1. TaPt2Se3Te3 (Cm): r2SCAN density of states N(E) averaged over approximately EF ± 0.2 eV 0.456 states/eV per atom
2. AlB2-type ZrB2 (P6/mmm), (10-11) surface, 6.5 Å film: HSE06 density of states N(E) averaged over approximately EF ± 0.2 eV 0.233 states/eV per atom
3. W5Ir4Ni (P4/mmm), (110) face, 7.7 Å thick film: r2SCAN density of states N(E) averaged over approximately EF ± 0.2 eV 0.790 states/eV per atom
4. Y5Cu4Ga (P4/mmm): r2SCAN density of states N(E) averaged over approximately EF ± 0.2 eV 0.570 states/eV per atom
5. Fe6Ge2P (P-62m): r2SCAN density of states N(E) averaged over approximately EF ± 0.2 eV 0.565 states/eV per atom, spin polarisation near the Fermi level -33.59 %, maximum atom-resolved spin moment 2.601 Bohr magnetons
6. YSc3Ni4 (R-3m): r2SCAN+rVV10 density of states N(E) averaged over approximately EF ± 0.2 eV 0.626 states/eV per atom
7. BaIrRh2In4 (R-3m), (10-10) surface, 6.5 Å film: HSE06 density of states N(E) averaged over approximately EF ± 0.2 eV 0.456 states/eV per atom
8. V4Mo4Cr (I4/mmm), (110) face, 19.2 Å thick film: HSE06 density of states N(E) averaged over approximately EF ± 0.2 eV 0.559 states/eV per atom